NaLiPo [P4/nmm] | r2SCAN+rVV10 | formation energy: -0.99 eV/atom
LiBrF6 [C2/m] | r2SCAN+rVV10 | formation energy: -1.52 eV/atom
Ga3Zn5 [Cmmm] | DFT (r2SCAN) | formation energy: 0.08 eV/atom
Th2CeLaN4 [P2/m] | DFT (r2SCAN) | formation energy: -1.71 eV/atom